Computed values

Q: What does rev-vdW-DF2 give for RhH(PF3)2 on the Al/Rh-terminated (110) surface of RhAl?
A: The d_min(Rh–Al), adsorbate Rh to surface Al is 2.43 Å, the nearest-neighbour distance from adsorbate Rh to surface Rh is 2.90 Å, the d_min(H–Rh), adsorbate H to surface Rh is 1.73 Å, the maximum Rh–P bond distance in the adsorbate is 2.22 Å, the maximum F–P bond distance in the adsorbate is 1.59 Å and the rhodium–hydrogen bond length in the adsorbate is 1.80 Å.